r²SCAN+rVV10 run on a free-standing (100) film of 8 cation layers cut from rock salt (Fm-3m) GaN, 2×2 cell, with 3 H2O taken up on each face per 36 Å² cell (remark: not checked against measurements; it may have no barrier to the lower form; only metastable) finished: mean bond length of O bound to 4 cations (at the surface) = 2.09 Å, mean Bader charge of O bound to 4 cations (at the surface) = -1.34 e, mean bond length of OH bound to 1 cation (at the surface) = 1.84 Å, mean Bader charge of OH bound to 1 cation (at the surface) = -0.67 e